Simulation summary

ordered In0.75Al0.25P(110) surface [No. 215] by DFT-r2SCAN => surface energy 0.79 J/m2
La2GeS(100) surface [No. 141] by DFT-r2SCAN (remark: on (100), with the saddle 0.32 eV below the gas) => barrier to splitting gaseous H2O in r2SCAN 0.00 eV